compound & symmetry & system & method & remark & quadrupole coupling eQVzz/h of ²⁷Al [MHz] & net spin on the atom (in its Voronoi cell) [electrons] \\
\hline
wurtzite AlN & P63mc & V_Al-Mg_Al pair, charge 0, spin 1, about Cs symmetry, nucleus: Al with 4 N at 1.87 to 1.88 Å, 5.11 Å from the atom with the most spin, mean of 2 alike & PBEsol on HSE06 geometries & the ground state is unsure; may be spin-contaminated & 2.63 & 0.002 \\